Simulation summary

4H-CSi, (Mg_Si + P_Si) complex, 4H polytype, charge 0, spin 1/2, on the quasi-cubic site of Si and the quasi-cubic site of Si, about C1 symmetry, nucleus: C with 3 Si at 1.85 to 1.87 Å and 1 Mg at 2.19 Å, with the most spin / HSE06 / ¹³C Fermi contact term a 48.1 MHz / axial component b of the carbon-13 hyperfine tensor (A∥ = a + 2b) 52.2 MHz / local spin population from Voronoi analysis 0.557 electrons / s-orbital spin population in the atom's PAW sphere 0.017 electrons / Np↑ − Np↓ in the atom's PAW sphere 0.294 electrons
C (space group Fd-3m), (Be_C + V_C) complex, charge +1, spin 1/2, about Cs symmetry, nucleus: C with 4 C at 1.53 to 1.56 Å, 5.97 Å from the atom with the most spin, mean of 2 alike / PBEsol on HSE06 geometries (remark: may not be the lowest state of this charge) / ¹³C Fermi contact term a 10.4 MHz / axial component b of the carbon-13 hyperfine tensor (A∥ = a + 2b) 2.22 MHz / local spin population from Voronoi analysis 0.017 electrons